Ba4Bi2S [I4/mmm, no. 139]
functional: r²SCAN+SOC
electronic band gap at the r2SCAN+SOC level: 0.50 eV

SrBe2F6 [C2/c]
functional: HSE06
calculated band gap: 9.65 eV

Mg8Au2Ga3 [Cmmm]
functional: r²SCAN
λ_dip (reflectance): 420 nm
reflectivity at the dip wavelength: 62 %

Ba2Sr6PdPt [Fm-3m, no. 225]
functional: r²SCAN
electronic DOS at the Fermi energy: 0.57 per eV per atom

Y4HfPd15 [P4/mmm, no. 123]
functional: r²SCAN
electric field gradient Vzz at Hf: -2.05 ×10²¹ V/m²
Hf quadrupolar asymmetry parameter ηQ: 0.00
magnitude of the Hf quadrupole coupling constant: 167 MHz
highest Hf NQR frequency: 35.8 MHz

Hf2TiPd4P4 [Pm, no. 6]
functional: r²SCAN
calculated band gap including spin-orbit coupling: 0.00 eV

La4SiSb [C2/c]
functional: r²SCAN
electric field gradient Vzz at Si: 5.13 ×10²¹ V/m²
Si quadrupolar asymmetry parameter ηQ: 0.26
electric field gradient Vzz at Sb: 6.24 ×10²¹ V/m²
Sb quadrupolar asymmetry parameter ηQ: 0.40
magnitude of the Sb quadrupole coupling constant: 82.0 MHz
highest Sb NQR frequency: 23.9 MHz

CsHBr2 [I4/mcm]
functional: r²SCAN+rVV10
avg. Bader vol. (Cs): 39.2 Å3
avg. Bader vol. (H): 4.0 Å3
avg. Bader vol. (Br): 42.6 Å3